We ran r2SCAN on the jump of one solute Mn atom into a neighboring Nb vacancy in Nb (Im-3m) (2.86 Å jump with fractional vector 0.5, 0.5, 0.5) (remark: not checked against measurements) and found that its forward hop barrier is 0.90 eV. When the vacancy-mediated jump of one In solute atom into an adjacent vacant Ru site in ruthenium (P63/mmc, hexagonal) (jump distance 2.64 Å, fractional displacement (0.33, 0.67, 0.5)) is calculated with r2SCAN (remark: not checked against measurements), the forward hop barrier is 0.89 eV. We ran r2SCAN on the jump of one solute Mn atom into a neighboring Mo vacancy in Mo (Im-3m) (2.73 Å jump with fractional vector 0.5, 0.5, 0.5) (remark: not checked against measurements) and found that its forward hop barrier is 0.99 eV. When the vacancy-mediated jump of one Co solute atom into an adjacent vacant Al site in aluminum (Fm-3m, cubic) (jump distance 2.83 Å, fractional displacement (0, 0.5, 0.5)) is calculated with PBEsol (remark: not checked against measurements), the forward hop barrier is 1.36 eV.